{"formula": "bare, unpassivated NiSi(010) (space group No. 62, Pnma setting, b shortest)", "case": "surface Ni atom (bonded to 4 Si, and to N of the adsorbate; 0.4 Å above the adsorbate-free surface's top heavy atom) beside intact adsorbed Hf(NEtMe)4, coverage = 0.44/nm2", "xc": "PBEsol ΔSCF on r2SCAN+rVV10 geometries", "remark": "its lab check passed, but had no case like this; the thin slab distorts; the surface is metastable, as it has a lower form", "ΔEB(Ni 2p3/2) relative to the substrate line [eV]": -0.60}